Simulation summary

| compound | symmetry | case | functional | remark | result | experiment |
|---|---|---|---|---|---|---|
| YNbO₄ (yttrium niobate) | I4₁/amd | - | DFT (PBEsol) | without LO-TO splitting | highest Γ-point phonon frequency 898 cm-1 | YNbO4 (M fergusonite (monoclinic), C2/c): highest zone-centre phonon 815 cm⁻¹ (powder, Raman-active modes only, Raman spectroscopy) |
| MgScZnNi | F4̄3m | - | SOGGA | - | D(E) averaged from about 0.2 eV below to about 0.2 eV above EF 0.633 states/eV per atom; ⟨vF⟩ 5.077 10⁵ m/s | - |
| RbKTl₂S₂ | Pm | - | DFT-LDA | - | energy relative to the composition-weighted average of RbTlS and KTlS in their P3m1 forms 0.716 meV/atom | - |
| CdZn3Se2Te2 | Pm | - | SOGGA | - | volume 26.3 Å^3/atom | - |
| Cu₂CdSiSSe₃ | Cm | under uniaxial strain of +0.8% in the [100] direction | HSE06 hybrid DFT | - | lowest optical-branch frequency at the BZ center (negative for an imaginary mode) 51.67 cm-1 | - |
| MgAu₂Zn | P4/mmm | - | r2SCAN+SOC | doubtful | ⟨vF⟩ 13.08 10⁵ m/s | - |
| MgZnO₂ | P3m1 | -2% (0001) biaxial strain | SCAN | - | volume 11.5 Å^3/atom | - |
| MoRu₄Al₃ | P4/mmm | - | r2SCAN meta-GGA | - | ρ(300 K) 10.9 μΩ-cm | - |
| BaSr₂SiO₅ | Fmmm | - | HSE03 | doubtful: it includes the strain energy of another functional's geometry | energy relative to the composition-weighted average of Ba₃SiO₅ and Sr₃SiO₅ in their I4/mcm forms 41.92 meV/atom | - |
| SrAg2SiSTe3 | Cm | - | MACE-MPA-0 (machine-learned potential) | - | volume 30.8 Å^3/atom | - |
| Rh₂AuGe | P4/mmm | - | MS-B86bl | - | D(E) averaged from about 0.2 eV below to about 0.2 eV above EF 0.708 states/eV per atom; ⟨vF⟩ 3.024 10⁵ m/s | - |
| MgPb₃S₄ | C2/m | - | DFT-LDA | - | hole conductivity effective mass (directional harmonic mean) 0.226 m₀ | - |